Formula	Space group	Theory	Result
SnCu2CsCl8	P-1	HSE06	calculated least direct gap 0.96 eV; calculated band gap with spin-orbit coupling 0.91 eV
C13H23BN2	P21	r2SCAN+rVV10	bulk over shear modulus 1.90; longitudinal sound speed 4.21 km/s; transverse sound speed 2.34 km/s; mean sound speed 2.61 km/s; Debye temperature 398 K; minimum lattice thermal conductivity 1.3 W/(m K)
Y3In3HfTe8	R-3m	r2SCAN+rVV10	field gradient Vzz (Y) -1.12 ×10²¹ V/m²; field gradient's asymmetry (Y) 0.23; field gradient Vzz (In) -1.55 ×10²¹ V/m²; field gradient's asymmetry (In) 0.36; quadrupole coupling size (In) 29.0 MHz; highest NQR line (In) 4.78 MHz
Rb2Tl2HgBr6	C2/m	r2SCAN+rVV10 shifted to the HSE06 gap	refractive index at 589 nm (at 33° from a) 2.01; refractive index at 589 nm (along b) 2.10; refractive index at 589 nm (at 54° from c) 2.12
Mg2BaAs2	I4/mmm	r2SCAN+rVV10	elastic constant (C11) 109 GPa; elastic constant (C12) 12.2 GPa; elastic constant (C13) 24.8 GPa; elastic constant (C33) 76.3 GPa; elastic constant (C44) 14.1 GPa; elastic constant (C66) 32.9 GPa
CdMg2IO6	R3	HSE06	calculated least direct gap 1.50 eV; calculated band gap with spin-orbit coupling 1.16 eV
AgCu4Y	F-43m	r2SCAN	bulk modulus 118 GPa
InCo2Sc2	Cmmm	r2SCAN	resistivity times mean free path along worst axis 35.7 ×10⁻¹⁶ Ω m²; spin polarisation of current 32 %
C16H14Cl2N2O2	P21/c	r2SCAN+rVV10	nearest neighbours (H–N) 1.02 Å; nearest neighbours (C–H) 1.08 Å; nearest neighbours (C–O) 1.23 Å; nearest neighbours (C–C) 1.39 Å; nearest neighbours (C–Cl) 1.73 Å
SnIn2Te4	I-4	HSE06	calculated band gap 0.7 eV
C8H6Br2HgN4	P21/c	r2SCAN+rVV10	formation energy 0.0 eV/atom
NaRbTeO4	P63	r2SCAN	volume 21 Å³/atom